Simulation summary

## aluminum niobium nitride Al$_{3}$Nb$_{3}$N$_{8}$ in P$\bar{6}$
r2SCAN results
remark: doubtful
harmonic mean of the directional hole effective masses: 1.375 m_e

## ferroelectric LiTaO3 in R3c, -1.2% biaxial strain in the (11-20) plane
vdW-DF-cx results
remark: doubtful
harmonic mean of the directional hole effective masses: 2.362 m_e

## K2SnCl6 in Fm-3m, +1.2% uniaxial strain along [110]
PW91 results
remark: doubtful
harmonic mean of the directional hole effective masses: 1.623 m_e

## Th$_{2}$N$_{2}$Te in I4/mmm
mBJ results
harmonic mean of the directional hole effective masses: 0.430 m_e

## monoclinic GaVC2 in Cm, +4.5% biaxial strain in the (001) plane, other dimensions held
PBEsol results
remark: doubtful
harmonic mean of the directional hole effective masses: 1.589 m_e

## ordered W$_{0.25}$Mo$_{0.75}$STe in Pm, (001) biaxial strain, ε = -1.5%
PBE results
harmonic mean of the directional hole effective masses: 1.996 m_e

## PbGeCSe in R3m, P = 2 GPa
PBE results
remark: doubtful: the gap is so narrow that the bands may be inverted
harmonic mean of the directional hole effective masses: 0.418 m_e

## Hf2GeSiO8 in I-4
WC results
remark: doubtful
harmonic mean of the directional hole effective masses: 1.429 m_e